Computed values

1. orthorhombic W2B3 in Imm2: DFT (PBEsol) ΔH_f -0.4 eV per atom